Formula; System; Theory; Remark; Result
silanol-terminated SiO2 (α-cristobalite, (101) face) with 4.9 single ≡Si–OH sites per nm²; "N atom (in C4H11NSi; bonded to 2 C and Si; accepting an H bond from O) of the adsorbed product of the step O-SiMe2(NMe2)* + H → O-SiMe(NMe2)(CH2)* + H2 (earlier: SiMe2(NMe2)2 binds at O-H and loses NMe2 as HNMe2), 0.61 nm⁻² coverage"; HSE06 ΔSCF on r²SCAN+rVV10 geometries; "its lab check passed, but had no case like this; the product may have lower forms"; binding energy Eb of the nitrogen 1s level with respect to the vacuum level of the surface without adsorbates (calibrated to one measured line) 404.59 eV
clean (110) surface of RuAl; "C atom (in CO; bonded to O, and to Ru of the surface) of reacted COS (split into CO (on Ru) and S (on Al and Ru)), 1.00 nm⁻² coverage"; r²SCAN ΔSCF on r²SCAN+rVV10 geometries; "not checked against measurements; other products may be lower"; "ΔBE(C 1s) vs. C bonded to O and S in COS(g), bare-surface work function added -5.00 eV; initial-state part of the C 1s shift (relative to C bonded to O and S in gaseous COS, after adding the adsorbate-free surface's work function) -1.34 eV; final-state (screening) part of the C 1s shift (relative to C bonded to O and S in gaseous COS, after adding the adsorbate-free surface's work function) -3.66 eV"
CH3CHC(O)CHCCHC + O → CH2CHC(O)CHCCHC + OH reaction with all species adsorbed on Ru(0001); -; harmonic transition-state theory on r²SCAN+rVV10//rev-vdW-DF2; the same calculation in rev-vdW-DF2 missed its lab check on barriers; "log10 of the site-normalized forward rate constant in s⁻¹ at unit coverages, 200 °C -1.0; log10 of the site-normalized forward rate constant in s⁻¹ at unit coverages, 300 °C 1.4; log10 of the site-normalized forward rate constant in s⁻¹ at unit coverages, 400 °C 3.2; lg(k_rev/s⁻¹) at 300 °C, site-normalised, unit coverages 2.4"
Si4O5N2 glass; one Ne atom; r²SCAN+rVV10; "not checked against measurements; a learned potential made the glass; in some cells the top is approximate, as no saddle converged, or the barrier is only a lower bound for its path"; "overall permeation barrier along the optimal minimum-energy path (MEP) through the glass, referenced to the isolated gas species (5-cell median) 0.65 eV; median ZPE-corrected permeation barrier over 5 cells, from the free gas to the highest point of the easiest path through the amorphous network 0.68 eV; median of ETS − E_min for diffusion over 5 cells (TS: highest point of the easiest path through the glass, min: lowest-energy site) 0.81 eV; median ZPE-corrected diffusion barrier over 5 cells, from the most stable site to the highest point of the easiest path through the amorphous network 0.84 eV"
the gas-phase dissociative ionization e⁻ + CF3CHF → CF3CF⁺ + H + 2 e⁻; parent molecule: 1,2,2,2-tetrafluoroethyl radical; ωB97M-V//ωB97X-D3(BJ); not checked against measurements; 0 K thermochemical limit for the reaction 14.42 eV
second transition state in the aqueous cleavage of the B-O bond of B(OH)2-OSi(OH)3 (a cluster model of borosilicate glass) by HF with H3PO4; "3 further explicit waters, etchant at 1 mol/L, its parts already together, associative path; at this point: H transfer"; ωB97M-V/SMD//B3LYP-D4; -; "Wiberg bond index of the B–O bond to the leaving group 0.59; partial charge on the central B from IAO population analysis 0.96 e; q_IAO(leaving O) -0.82 e"
gas-phase reaction AuCl(CNMe) → AuCl + CNMe; CNMe: methyl isocyanide; a collision-limit estimate on PBE0-D3(BJ); not checked against measurements; "upper bound on log10(k∞/s⁻¹) at 200 °C -12.2; upper bound on log10(k∞/s⁻¹) at 300 °C -6.9; upper bound on log10(k∞/s⁻¹) at 400 °C -3.2"
low-density a-InGaZnO4 model with ρ = 5.53 g·cm⁻³; "O atom (bonded to 3 In and 1 Zn; 3.66 Å from the defect) at interstitial H (charge -1; as a hydroxyl; nearest metals Ga at 2.4 Å, In at 2.6 Å, In at 2.8 Å, Ga at 2.8 Å and In at 2.8 Å)"; DFT (r2SCAN); "such values missed their lab check; a learned potential made the glass; the structure isn't a minimum in HSE06; metals trap two of the electrons, and in HSE06 such forms are almost never as stable as charge +1; includes a lasting rearrangement of the glass"; "¹⁷O C_Q 0.63 MHz; EFG tensor asymmetry 0.32"
isolated Mo atom on defective free-standing ML 1T-PtSe2 (one V_Se, upper Se sublayer); -; rev-vdW-DF2 on r²SCAN+rVV10 geometries; "the same calculation in r2SCAN+rVV10 missed its lab check; a lower state that displaces an atom of the sheet isn't counted"; "binding energy at the global-minimum site with respect to the free atom, positive if bound 4.46 eV; ΔE at the most stable site, relative to an adatom on the defect-free sheet -2.57 eV"
gaseous Ga(iPr); name: isopropylgallium; CCSD(T)//ωB97X-D3(BJ); not checked against measurements; adiabatic ionization energy 7.16 eV
a-TiO2 with an OH site density of 4.1 sites/nm²; "reaction C3H9OSi* + H2O → C3H10OSi + OH* at a full inhibitor layer of (dimethylamino)trimethylsilane (bound by SiMe3(NMe2) + H* → SiC3H9* + C2H7N; 3.4 per nm²), cell footprint 1.46 nm², gas pressure set to 10 Pa"; transition-state theory on HSE06-D3(BJ)//r²SCAN+rVV10; "r2SCAN+rVV10 missed its lab check on layers' densities and losses; one patch of a glass that a learned potential made"; "log10 of the net rate per site in s⁻¹ at 150 °C, ignoring competing reactions -4.6; log10 of the net rate per site in s⁻¹ at 250 °C, ignoring competing reactions -3.5; log10 of the net rate per site in s⁻¹ at 350 °C, ignoring competing reactions -2.8; log10 of the net rate per site in s⁻¹ at 450 °C, ignoring competing reactions -2.3"
gas-phase reaction HN(CH3)2 + Si(OCH3)(OSiH3)3 → CH3OH + Si(OSiH3)3(N(CH3)2); "second reactant: a molecular model of a methoxy group; surface modeled: silica"; ωB97M-V//ωB97X-D3(BJ); not checked against measurements; enthalpy of the singlet transition state for step 1 of 2 relative to the separated reactants at 298 K 79.6 kJ mol⁻¹
isolated neutral Rb–I atom pair; most stable electronic state found; scalar-relativistic r²SCAN; -; "highest occupied one-electron energy level at an internuclear separation of 1.3 Å -2.94 eV; highest occupied one-electron energy level at an internuclear separation of 1.4 Å -2.48 eV; highest occupied one-electron energy level at an internuclear separation of 1.5 Å -3.08 eV; highest occupied one-electron energy level at an internuclear separation of 1.6 Å -3.08 eV; highest occupied one-electron energy level at an internuclear separation of 1.8 Å -2.95 eV; highest occupied one-electron energy level at an internuclear separation of 2 Å -3.39 eV"
β-Si3N4(0001) surface terminated with 6.0 NH2 and 6.0 NH per nm²; "band of the Si-N stretch of NH bonded to Hf and Si (mixed with the motion of the slab's own bonds; one mode per cell) at the reacting site after the step N-H* + Hf(MeCp)2Me(OMe) → N-Hf(MeCp)2(OMe)* + CH4, 1.5 nm² supercell"; DFT (PBEsol); "not checked against measurements; the product may have lower forms; rough, from few k-points"; IIR per cell (in-plane, x + y) 120 km/mol
intralayer Te interstitial in free-standing monolayer GaTe; -; dielectric-dependent range-separated hybrid r²SCAN; -; "stable charge state at midgap Fermi level 0.00 e; maximum stable defect charge q_max 1 e; stable charge state, min. -2 e"
reaction 2 Ni(Me-amd)2(g) + SiH3CH3(g) → Ni2Si(s) + 2 HMe-amd(g) + 2 CH3NCCH2(g) + 2 CH2NH(g) + 3/2 H2(g) + CH3(g); HMe-amd: N,N'-dimethylacetamidine, Me-amd: N,N'-dimethylacetamidinate; RPBE//rev-vdW-DF2; this method missed its lab check, putting depositions too far uphill; "electronic energy change of the reaction, ΔE 2.61 eV; reaction free energy ΔG(T = 200 °C, pi = 1 bar for each gas) -1.85 eV; reaction free energy ΔG(T = 300 °C, pi = 1 bar for each gas) -2.69 eV; reaction free energy ΔG(T = 400 °C, pi = 1 bar for each gas) -3.52 eV"